compound	system	functional	remark	result
protonolysis reaction WOF4(g) + N2H4(g) → WO(NH2NH)F3(g) + HF(g)	-	ωB97X-D3(BJ)	-	length of the reacting W–F bond in the first reactant 1.85 Å; Mayer bond order of the first reactant's reacting tungsten–fluorine bond 1.02; first reactant's Hirshfeld charge on tungsten 1.01 e; d(H–N) of the reacting bond in the second reactant 1.02 Å; MBO(H–N) for the reacting bond in the second reactant 0.99
the reactant complex of the gas-phase protolysis WF6 + (CH3)3CNH2 → W((CH3)3CNH)F5 + HF	singlet	ωB97X-D3(BJ)	-	r_W–F (bond cleaved in the reaction) 1.88 Å; W-F Mayer bond order (bond broken by the reaction) 0.98; r_H–N (bond cleaved in the reaction) 1.02 Å; H-N Mayer bond order (bond broken by the reaction) 0.95; d(W–N) for the bond formed by the reaction 2.29 Å; Mayer bond order (MBO) of the W–N bond created during the reaction 0.52
the transition state of the gas-phase silylation WOF4 + SiH4 → WO(SiH3)F3 + HF	singlet path	ωB97X-V	-	r_W–F (breaking bond) 2.15 Å; Mayer bond order of the scissile tungsten–fluorine bond 0.43; r_H–Si (breaking bond) 1.83 Å; Mayer bond order of the scissile hydrogen–silicon bond 0.39; r_W–Si (forming bond) 2.84 Å; W–Si Mayer bond order (forming bond) 0.54
gas-phase reaction WF6 + cyclo[OSiH2OSiH2] → W(OSiH2OSiH2F)F5	second reactant: a molecular model of a siloxane ring of two Si; surface modeled: silica	ωB97X-D3(BJ)	-	length of the reacting W–F bond in the first reactant 1.84 Å; Mayer bond order of the first reactant's reacting tungsten–fluorine bond 1.09; first reactant's Hirshfeld charge on tungsten 0.99 e; d(Si–O) of the reacting bond in the second reactant 1.68 Å; MBO(Si–O) for the reacting bond in the second reactant 1.06; Hirshfeld partial charge on Si at the reaction site of the second reactant 0.5 e
gaseous WFCl4⁺	singlet, cation of: tetrachlorofluorotungsten	ωB97X-D3(BJ)	-	d(W–F) 1.837 Å; shortest W–Cl bond length (central atom to ligand) 2.185 Å; largest W–Cl separation between centre and ligand 2.215 Å; θ_min(Cl–W–Cl) 92 °; largest ∠Cl–W–Cl 120 °; smallest Cl–W–F valence angle 88 °
the transition state of the gas-phase silylation WF6 + Si2H6 → W(SiH3)F5 + SiH3F	singlet path	ωB97X-D3(BJ)	-	r_W–F (breaking bond) 2.01 Å; Mayer bond order of the scissile tungsten–fluorine bond 0.61; r_Si–Si (bond being broken) 2.52 Å; MBO(Si–Si) for the bond being broken 0.65; r_W–Si (forming bond) 2.94 Å; W–Si Mayer bond order (forming bond) 0.39
WHF5···Al(CH3)2F product complex formed by gas-phase ligand exchange between WF6 and AlH(CH3)2	singlet	ωB97X-D3(BJ)	-	r_W–F (bond cleaved in the reaction) 2.08 Å; W-F Mayer bond order (bond broken by the reaction) 0.46; r_Al–H (bond cleaved in the reaction) 3.85 Å; Al-H Mayer bond order (bond broken by the reaction) 0.00; d(W–H) for the bond formed by the reaction 1.67 Å; Mayer bond order (MBO) of the W–H bond created during the reaction 0.95
ligand-exchange pathway from WF6 + AlH3 to WHF5 + AlH2F in the gas phase	-	ωB97X-D3(BJ)	-	length of the reacting W–F bond in the first reactant 1.84 Å; Mayer bond order of the first reactant's reacting tungsten–fluorine bond 1.09; first reactant's Hirshfeld charge on tungsten 0.99 e; d(Al–H) of the reacting bond in the second reactant 1.59 Å; MBO(Al–H) for the reacting bond in the second reactant 0.95; Hirshfeld partial charge on the Al atom of the second reactant 0.49 e
the reactant complex of the gas-phase reaction WF6 + Si(OSiH3)3 → WF5 + SiF(OSiH3)3	doublet; second reactant: a molecular model of an E′ centre, which is a threefold Si with an unpaired electron; surface modeled: silica	ωB97X-D3(BJ)	-	r_W–F (bond cleaved in the reaction) 1.84 Å; W-F Mayer bond order (bond broken by the reaction) 1.04; d(Si–F) for the bond formed by the reaction 3.32 Å; Mayer bond order (MBO) of the Si–F bond created during the reaction 0.00
gaseous WF2Cl3	name: trichlorodifluorotungsten	ωB97X-D3(BJ)	-	distance between the central W atom and a coordinating F atom 1.821 Å; shortest W–Cl bond length (central atom to ligand) 2.225 Å; largest W–Cl separation between centre and ligand 2.298 Å; θ_min(Cl–W–Cl) 93 °; largest ∠Cl–W–Cl 175 °; smallest Cl–W–F valence angle 89 °
the transition state of the gas-phase ligand exchange WF6 + SiH2Cl2 → WHF5 + SiHCl2F	singlet path	ωB97X-D3(BJ)	-	r_W–F (breaking bond) 2.10 Å; Mayer bond order of the scissile tungsten–fluorine bond 0.47; r_Si–H (breaking bond) 1.62 Å; Mayer bond order of the scissile silicon–hydrogen bond 0.48; r_W–H (forming bond) 1.83 Å; W–H Mayer bond order (forming bond) 0.46
product complex of the gas-phase reaction WF6 + Si(OH)(CH3)(OSiH3)2 → W(OSi(CH3)(OSiH3)2)F5 + HF	singlet; second reactant: a molecular model of a silanol beside a methyl; surface modeled: a low-k organosilicate	ωB97X-D3(BJ)	-	r_W–F (bond cleaved in the reaction) 3.83 Å; W-F Mayer bond order (bond broken by the reaction) 0.02; r_H–O (bond cleaved in the reaction) 2.83 Å; H-O Mayer bond order (bond broken by the reaction) 0.00; d(W–O) for the bond formed by the reaction 1.80 Å; Mayer bond order (MBO) of the W–O bond created during the reaction 1.37
gaseous WF5(NCO)	name: pentafluoro(isocyanato)tungsten	ωB97X-D3(BJ)	-	distance between the central W atom and a coordinating F atom 1.841 Å; d(W–N) 1.923 Å; θ_min(F–W–F) 89 °; largest ∠F–W–F 178 °; smallest F–W–N valence angle 91 °; max. bond angle F-W-N 180 °
WOClF3···AlCl2F product complex formed by gas-phase ligand exchange between WOF4 and AlCl3	singlet	ωB97X-V	-	r_W–F (bond cleaved in the reaction) 2.24 Å; W-F Mayer bond order (bond broken by the reaction) 0.27; r_Al–Cl (bond cleaved in the reaction) 4.79 Å; Al-Cl Mayer bond order (bond broken by the reaction) 0.00; d(W–Cl) for the bond formed by the reaction 2.23 Å; Mayer bond order (MBO) of the W–Cl bond created during the reaction 1.23
product complex (PC) for the abstraction WF6(g) + H(g) → WF5(g) + HF(g)	doublet	ωB97X-D3(BJ)	-	r_W–F (bond cleaved in the reaction) 2.31 Å; W-F Mayer bond order (bond broken by the reaction) 0.25; d(H–F) for the bond formed by the reaction 0.94 Å; Mayer bond order (MBO) of the H–F bond created during the reaction 0.90
gaseous WF5Cl	name: chloropentafluorotungsten	ωB97X-D3(BJ)	-	distance between the central W atom and a coordinating F atom 1.836 Å; d(W–Cl) 2.257 Å; smallest Cl–W–F valence angle 91 °; max. bond angle Cl-W-F 180 °; θ_min(F–W–F) 89 °; largest ∠F–W–F 178 °
gaseous WF3Cl3	name: trichlorotrifluorotungsten	ωB97X-D3(BJ)	-	distance between the central W atom and a coordinating F atom 1.838 Å; shortest W–Cl bond length (central atom to ligand) 2.259 Å; largest W–Cl separation between centre and ligand 2.271 Å; θ_min(Cl–W–Cl) 91 °; largest ∠Cl–W–Cl 177 °; smallest Cl–W–F valence angle 88 °
TS for the gas-phase reaction of WF6 with cyclo[NHSiH2NHSiH2] to give W(NHSiH2NHSiH2F)F5	singlet path; second reactant: a molecular model of a silazane ring of two Si; surface modeled: silicon nitride	ωB97X-D3(BJ)	-	r_W–F (breaking bond) 2.06 Å; Mayer bond order of the scissile tungsten–fluorine bond 0.56; r_Si–N (breaking bond) 1.90 Å; Mayer bond order of the scissile silicon–nitrogen bond 0.74; r_W–N (forming bond) 2.14 Å; W–N Mayer bond order (forming bond) 0.69
gaseous WF3	-	PBE0-D3(BJ)	-	r(W-F) between the central atom and the ligand 1.859 Å; intrinsic atomic orbital charge on the central W 1.49 e; central-atom W charge from Bader charge analysis 2.00 e
gas-phase reaction WF6 + Si(OH)(NH2)3 → W(OSi(NH2)3)F5 + HF	second reactant: a molecular model of a silanol on nitride; surface modeled: silicon nitride	ωB97X-D3(BJ)	-	length of the reacting W–F bond in the first reactant 1.84 Å; Mayer bond order of the first reactant's reacting tungsten–fluorine bond 1.09; first reactant's Hirshfeld charge on tungsten 0.99 e; d(H–O) of the reacting bond in the second reactant 0.96 Å; MBO(H–O) for the reacting bond in the second reactant 0.94
gaseous WF3(OH)	name: trifluoro(hydroxo)tungsten	ωB97X-D3(BJ)	-	distance between the central W atom and a coordinating F atom 1.841 Å; d(W–O) 1.823 Å; θ_min(F–W–F) 89 °; largest ∠F–W–F 160 °; smallest F–W–O valence angle 94 °; max. bond angle F-W-O 159 °
gas-phase abstraction TS for WF6 + H → WF5 + HF	doublet path	ωB97X-D3(BJ)	-	r_W–F (breaking bond) 1.91 Å; Mayer bond order of the scissile tungsten–fluorine bond 0.82; r_H–F (forming bond) 1.42 Å; H–F Mayer bond order (forming bond) 0.18
gaseous WF2Cl4	name: tetrachlorodifluorotungsten	ωB97X-D3(BJ)	-	distance between the central W atom and a coordinating F atom 1.839 Å; distance between the central W atom and a coordinating Cl atom 2.273 Å; θ_min(Cl–W–Cl) 90 °; largest ∠Cl–W–Cl 180 °; Cl–W–F interatomic angle 90 °; angle subtended at W by two F atoms 180 °
protolytic cleavage of a ligand from WF6 by (CH3)2NNH2 yielding W(CH3N(CH3)NH)F5 and HF in the gas phase	-	ωB97X-D3(BJ)	-	length of the reacting W–F bond in the first reactant 1.84 Å; Mayer bond order of the first reactant's reacting tungsten–fluorine bond 1.09; first reactant's Hirshfeld charge on tungsten 0.99 e; d(H–N) of the reacting bond in the second reactant 1.01 Å; MBO(H–N) for the reacting bond in the second reactant 0.99
transition structure of the gas-phase WF6 + Si(OH)2(OSiH3)2 → W(OSi(OH)(OSiH3)2)F5 + HF reaction	singlet path; second reactant: a molecular model of a geminal silanol; surface modeled: silica	ωB97X-D3(BJ)	-	r_W–F (breaking bond) 2.21 Å; Mayer bond order of the scissile tungsten–fluorine bond 0.48; r_H–O (breaking bond) 1.27 Å; Mayer bond order of the scissile hydrogen–oxygen bond 0.34; r_W–O (forming bond) 2.00 Å; W–O Mayer bond order (forming bond) 0.81
the product complex of the gas-phase reaction WF6 + Si(OOH)(OSiH3)3 → W(OOSi(OSiH3)3)F5 + HF	singlet; second reactant: a molecular model of a hydroperoxide; surface modeled: silica	ωB97X-D3(BJ)	-	r_W–F (bond cleaved in the reaction) 3.98 Å; W-F Mayer bond order (bond broken by the reaction) 0.03; r_H–O (bond cleaved in the reaction) 3.32 Å; H-O Mayer bond order (bond broken by the reaction) 0.00; d(W–O) for the bond formed by the reaction 1.94 Å; Mayer bond order (MBO) of the W–O bond created during the reaction 0.98
gaseous WF2(NH2)⁺	triplet, cation of: amidodifluorotungsten	ωB97X-D3(BJ)	a ground state's spin is unsure	distance between the central W atom and a coordinating F atom 1.810 Å; d(W–N) 1.869 Å; angle subtended at W by two F atoms 139 °; F–W–N interatomic angle 110 °
gaseous WF3Cl2⁻	triplet, anion of: dichlorotrifluorotungsten	ωB97X-D3(BJ)	-	distance between the central W atom and a coordinating F atom 1.885 Å; distance between the central W atom and a coordinating Cl atom 2.402 Å; angle subtended at W by two Cl atoms 180 °; Cl–W–F interatomic angle 90 °; angle subtended at W by two F atoms 120 °
the gas-phase reaction WF6 + B(OH)(OSiH3)2 → W(OB(OSiH3)2)F5 + HF	second reactant: a molecular model of boron's hydroxyl; surface modeled: silica	ωB97X-D3(BJ)	-	length of the reacting W–F bond in the first reactant 1.84 Å; Mayer bond order of the first reactant's reacting tungsten–fluorine bond 1.09; first reactant's Hirshfeld charge on tungsten 0.99 e; d(H–O) of the reacting bond in the second reactant 0.96 Å; MBO(H–O) for the reacting bond in the second reactant 0.91
gaseous WF4⁺	doublet, cation of: tungsten tetrafluoride	ωB97X-D3(BJ)	-	distance between the central W atom and a coordinating F atom 1.792 Å; θ_min(F–W–F) 101 °; largest ∠F–W–F 129 °
transition structure of the gas-phase WF6 + Si(NH2)(OSiH3)3 → W(NHSi(OSiH3)3)F5 + HF reaction	singlet path; second reactant: a molecular model of an amino group on oxide; surface modeled: silicon oxynitride	ωB97X-D3(BJ)	-	r_W–F (breaking bond) 2.40 Å; Mayer bond order of the scissile tungsten–fluorine bond 0.31; r_H–N (breaking bond) 1.53 Å; Mayer bond order of the scissile hydrogen–nitrogen bond 0.19; r_W–N (forming bond) 2.04 Å; W–N Mayer bond order (forming bond) 0.94
entrance complex for the WF4 + HF abstraction channel of the gas-phase H + WF5 reaction	singlet	ωB97X-D3(BJ)	-	r_W–F (bond cleaved in the reaction) 1.84 Å; W-F Mayer bond order (bond broken by the reaction) 1.08; d(H–F) for the bond formed by the reaction 2.24 Å; Mayer bond order (MBO) of the H–F bond created during the reaction 0.00